First-principles data

ZnO, S migration by the vacancy mechanism, wurtzite, on O's site, paired with a vacancy of O, charge +2 by RPA+ on r2SCAN's orbitals (remark: this method missed its lab check) => E_mig (within the (0 0 1) plane) 1.61 eV